First-principles data

tetragonal Cd4ZnS4Te (space group No. 119)
functional: Stillinger-Weber (force field)
volume: 25.3 Å³ per atom

(11-20) rhombohedral potassium lanthanum sulfide surface (space group No. 166), film 12.7 angstroms in thickness
functional: r2SCAN meta-GGA
ionization potential: 4.58 eV

monoclinic KH3Cu2S2O10 (space group No. 12), V_O⁰ defect (site 4 of 4), 36-atom supercell, referenced to the pure elements
functional: r2SCAN meta-GGA
defect formation energy: 3.02 eV

(001) tetragonal PdIn4 surface (space group No. 125), film 11.6 angstroms in thickness
functional: GGA-PBEsol
density of states within about 0.2 eV of the Fermi level: 0.388 states/eV per atom

(010) monoclinic PdGa3Sn surface (space group No. 11), film 3.9 angstroms in thickness
functional: r2SCAN+SOC
remark: doubtful: it includes the strain energy of another functional's geometry
surface energy: 0.62 J/m²

fluorite-type AuIn2, Y_In defect, sublattice concentration 1/16
functional: r2SCAN meta-GGA
lattice constant a: 6.596 Å
mean distance from the doped site to its 4 nearest neighbours: 2.880 Å
change in volume per atom: 1.008 %

trigonal PtTiNb2S8 (space group No. 156), W_Nb defect (site 2 of 2), sublattice concentration 1/8
functional: vdW-DF
density of states within about 0.4 eV of the Fermi level: 0.374 states/eV per atom

triclinic Zn8SSe7 (space group No. 1)
functional: r2SCAN meta-GGA
lattice constant a: 6.885 Å
lattice constant b: 7.645 Å
lattice constant c: 7.645 Å